First-principles data

| Compound | Symmetry | Method | Calculated smallest direct gap [eV] | Hole mass (harmonic mean over directions) [m_e] |
|---|---|---|---|---|
| Zn3STe2 | P63mc, #186 | HSE06 | 1.333 | 0.300 |